Computed values

formula  space group  case  functional  result
cotunnite-type CaH₂  Pnma, #62  -  r2SCAN  total energy with respect to the rutile-type structure -123.3 meV atom⁻¹
FeGa₃  P4₂/mnm, #136  +6.75% shear strain between [100] and [001]  LDA  conduction-band effective mass 0.99 m0